DFT results

formula & space group & system & theory & remark & result \\
\hline
zinc-blende gallium monoarsenide & - & mercury on the gallium site, charge -1 & DFT (r2SCAN) & - & q_Bader(As) averaged over 4 atoms 2.6 Å from the defect center -0.57 e; q_Bader(Ga) averaged over 12 atoms 4.0 Å from the defect center 0.67 e \\
boron monoarsenide & F-43m & As substituting for B at the (111) coherent twin boundary, a rotation twin, charge 0 & r2SCAN (VASP) & - & Q_Bader(As), site nearest the fault plane 0.0 e; closest As–As contact distance (site nearest the fault plane) 2.415 Å; As off-site displacement (site nearest the fault plane) 0.03 Å; net atomic charge of As from Bader analysis, far from the fault 0.0 e; nearest-neighbor As–As distance far from the fault 2.419 Å; off-site shift Δr(As) at a site remote from the fault 0.01 Å \\
bare β-Ga2O3 (010) surface & - & As atom (in AsH2; bonded to 2 H, and to 2 Ga of the surface) of reacted AsH3 (split into AsH2 (on Ga) and H (on O)), coverage 0.73 per nm² & r2SCAN on r2SCAN+rVV10 geometries & the surface is metastable, as it has a lower form; other products may be lower & ground-state QTAIM charge of As 0.20 e; Q_Bader of As (final state, incl. core-hole charge) 0.08 e; adsorbate's uptake of Bader electrons in response to core ionisation (overstates the charge transfer) 0.53 \\
clean (110)-oriented In0.5Ga0.5As surface & - & surface As atom (bonded to 2 Ga and In, and to Ga of the adsorbate; 0.4 Å below the adsorbate-free surface's top heavy atom) beside reacted GaMe3 (split into C2H6Ga (on As) and CH3 (on Ga)), coverage 0.69 per nm² & r2SCAN on r2SCAN+rVV10 geometries & the alloy is an ordered stand-in; other products may be lower & ground-state QTAIM charge of As -0.79 e; Q_Bader of As (final state, incl. core-hole charge) -0.81 e \\